ωB97M(2)//PBE0-D3(BJ) run on gas-phase reaction Bi(OMe)3 → Bi(OMe)2 + OMe (remark: not checked against measurements) finished: bond dissociation enthalpy at 298 K = 277.1 kJ/mol
CCSD(T)//PBE0-D3(BJ) run on gas-phase reaction InCl2(NHMe) → InCl2 + NHMe (remark: not checked against measurements) finished: bond dissociation enthalpy at 298 K = 260.2 kJ/mol
r2SCAN-D4//PBE0-D3(BJ) run on gas-phase reaction NiCl2(NH2Me) → NiCl2 + MeNH2 (remark: this method missed its lab check) finished: bond dissociation enthalpy at 298 K = 131.8 kJ/mol
ωB97M(2)//PBE0-D3(BJ) run on gas-phase reaction BMe2(NH2) → BMe2 + NH2 (remark: not checked against measurements) finished: bond dissociation enthalpy at 298 K = 576.0 kJ/mol